Simulation summary

formula & symmetry & case & functional & E$_{vac}$ − E$_{VBM}$ [eV] \\
\hline
KICl2 & P63/mmc & (11-20) surface, 5.0 Å film & HSE & 7.0 \\